DFT results

We ran DD-RSH-CAM on lead-site cadmium (Cd_Pb) in B1 lead selenide (remark: this method missed its lab check) and found that its single stable charge state of the dopant is 0.00 e.

We ran HSE06 hybrid DFT on bismuth-site molybdenum (Mo_Bi) in α-bismuth telluride (remark: this method missed its lab check) and found that its single stable charge state of the dopant is 0.00 e.

We ran r2SCAN+rVV10 with HSE06 band edges on antimony-site bismuth (Bi_Sb) in AlGaSb₂ (space group P4̄m2, tetragonal) (chemically ordered alloy) and found that its single stable charge state of the dopant is 0.00 e.

When Zr on Sn's site in Zn2SnO4 (space group P4122) is calculated with r2SCAN with HSE06 band edges, the single stable charge state of the dopant is 0.00 e.

When O on S's site in galena (PbS) (space group Fm-3m) is calculated with r2SCAN+rVV10 with HSE06 band edges (remark: this method missed its lab check), the single stable charge state of the dopant is 0.00 e.

When indium-site scandium (Sc_In) in indium nitride (InN) is calculated with HSE06 hybrid DFT (remark: this method missed its lab check), the single stable charge state of the dopant is 0.00 e.

When the palladium interstitial (Pdᵢ) in Bi₃SbTe₆ (space group R3̄m, rhombohedral) (chemically ordered alloy) is calculated with DD-RSH-CAM (remark: a lower state may be missing; a further charge may be stable; this method missed its lab check), the single stable charge state of the dopant is 0.00 e.

We ran HSE06 hybrid DFT on germanium-site tin (Sn_Ge) in Ge₄SSe₃ (space group P1̄, triclinic) (ordered alloy, 2i site coordinated by 1 S and 2 Se, mean distance 2.53 Å) and found that its single stable charge state of the dopant is 0.00 e.

We ran r2SCAN+rVV10 with HSE06 band edges on Al on Bi's site in BiSbTe3 (space group P2/m) (an ordered alloy) (remark: a further charge may be stable; this method missed its lab check) and found that its single stable charge state of the dopant is 0.00 e.

We ran DD-RSH-CAM on N on P's site in Ga3AlP4 (space group P-43m) (an ordered alloy) and found that its single stable charge state of the dopant is 0.00 e.

When interstitial K in ZnTe (space group F-43m) is calculated with r2SCAN+rVV10 with HSE06 band edges (remark: the carriers may be the host's own; a lower state may be missing; a further charge may be stable), the single stable charge state of the dopant is 1 e.

We ran DD-RSH-CAM on N on As's site in Ga7AlAs8 (space group F-43m) (an ordered alloy, on the 16e site with 1 Al + 3 Ga neighbours at a mean 2.45 Å) and found that its single stable charge state of the dopant is 0.00 e.